Calculated properties

| Formula | Space group | Case | Theory | Remark | Result |
|---|---|---|---|---|---|
| aqueous [Co(OH)4]²⁻ | - | tetrahedral, quartet | ωB97M-V/SMD//B3LYP-D4 with no outer waters | - | intrinsic atomic orbital partial charge on cobalt 1.34 e; mean IAO charge of the hydroxo ligands -0.84 e; most positive H atomic charge (IAO) 0.358 e; atomic spin population of cobalt 2.74 |
| reaction Ir(CH2CHCHCH2)Cp(g) + 30/13 H2O(g) → Ir(s) + 10/13 CpH(g) + CH2CHCHCH2(g) + 15/13 CO2(g) + 5/2 H2(g) | - | - | RPBE//rev-vdW-DF2 | this method missed its lab check, putting depositions too far uphill | electronic energy change of the reaction, ΔE 0.18 eV; reaction free energy at 200 °C with each gas at 1 bar -1.66 eV; reaction free energy at 300 °C with each gas at 1 bar -1.94 eV; reaction free energy at 400 °C with each gas at 1 bar -2.23 eV |
| reaction BH₂(OH)(g) + e⁻ → BH₂⁺(g) + OH⁻(g) + e⁻ | - | - | PBE0-D3(BJ)//ωB97X-D3(BJ) | not checked against measurements | thermochemical threshold at 0 K 13.19 eV |
| InGaZnO₄ (space group R3m) doped with 3.1×10²¹ cm⁻³ Sc on 25% of the Zn sites | - | Ga and Zn on separate crystal planes, periodically arranged neutral dopants, cell fixed to the undoped r2SCAN one, spin-orbit interaction omitted | r²SCAN | not checked against measurements | change in CBM energy due to doping, with the host atom cores as reference 0.019 eV; band-unfolding weight of the CBM state 98 %; scandium character of the conduction band edge 1.6 % |
| ScCl (scandium(I) chloride) | R3̄m, no. 166 | - | optB88-vdW//rev-vdW-DF2 | open d shells are described poorly without a U; only collinear orders in a small cell were searched | net moment m per formula unit 0.74 μB; maximum magnetic moment on an individual atom 0.68 μB |
| clean Al(111) surface | - | surface Al atom (bonded to 6 Al, and to N of the adsorbate; 0.6 Å above the adsorbate-free surface's top heavy atom) beside the adsorbed product of the step SiMe3(NMe2) → SiMe3* + NMe2*, adsorption density 0.91 nm⁻² | r²SCAN ΔSCF on r²SCAN+rVV10 geometries | its lab check passed, but had no case like this; the product may have lower forms | Al 2p3/2 XPS peak position on a Fermi-referenced binding-energy scale calibrated with one measured line 72.74 eV; Al 2p3/2 relative binding energy (substrate line set to zero) 0.09 eV; Al 2p3/2 BE shift from the substrate line (initial-state part only) -0.04 eV; Al 2p3/2 final-state shift vs. the substrate line 0.13 eV |
| single gallium atom adsorbed on a suspended GaTe monolayer | - | - | r²SCAN+rVV10 | such values missed their lab check | (+1/0) donor level above the valence band 1.35 eV; (+1/0) donor level below the conduction band 0.50 eV; Fermi-level position of the +1/0 charge-state transition, with the vacuum level as zero -4.19 eV |
| a single Mo adatom on Cu(111) with Bi in a quarter of its top layer | - | - | r²SCAN+rVV10 | this method missed its lab check on metal adatoms; functionals disagree on its spin; the added element's arrangement is assumed; one such structure, met by chance | adsorption energy relative to the gas-phase atom after incorporation into or restructuring of the surface -4.277 eV |
| 2-atom Ir cluster on hydroxylated monoclinic HfO2(-111), with 2.3 terminal OH and 2.3 bridging OH per nm² | - | lowest-energy structure found, surface reactions included | PBEsol | the same calculation in r2SCAN+rVV10 missed its lab check; it reacts with the surface, and a lower structure may well be missing | energy gain per atom on clustering of isolated adatoms (positive if clustering is favorable) 0.77 eV; energy per atom relative to the bulk metal 3.42 eV; average binding energy per atom of the supported cluster, free-atom reference (positive = bound) 4.95 eV |
| amorphous In-Ga-Zn oxide (In:Ga:Zn = 2:2:1) | - | In atom (bonded to 6 O; 3.35 Å from the defect) at interstitial H (charge -1; as H on metal; nearest metals In at 1.9 Å, In at 2.0 Å, Ga at 2.8 Å, Ga at 3.0 Å and In at 3.3 Å) | HSE06 on r²SCAN geometries | such values missed their lab check, which had only other elements; a learned potential made the glass; usually not the lowest form at this charge | C_Q(¹¹⁵In) 124 MHz |
| reaction Mo(N(CH3)2)(NH)* → Mo(N(CH3)2)N* + H* on Mo/N-terminated β-Mo2N(001) | - | - | harmonic transition-state theory on optB88-vdW//rev-vdW-DF2 | the same calculation in rev-vdW-DF2 missed its lab check on barriers | decadic logarithm of the forward rate coefficient in s⁻¹ at 200 °C 1.0; decadic logarithm of the forward rate coefficient in s⁻¹ at 300 °C 3.1; decadic logarithm of the forward rate coefficient in s⁻¹ at 400 °C 4.6; 300 °C reverse rate constant per site at unit coverages, log10(k/s⁻¹) 3.6 |
| P-doped Si₃Ge (P-4m2) with 12.5% of the Ge sites substituted (1.5×10²¹ cm⁻³) | - | ordered alloy, neutral dopants in a periodic supercell, undoped r2SCAN lattice parameters, without SOC | r²SCAN | not checked against measurements; the sampled k-points may miss some valleys | EF − EC (undoped host with the same number of electrons in jellium) 0.534 eV |